formula & functional & log10 of the telegraph noise in µV \\
\hline
lone Zr in HfO2, 2 nm on 1.25 nm of SiO2 & HSE06 trap levels in a Markov noise model with charge-sheet steps & 1.95 \\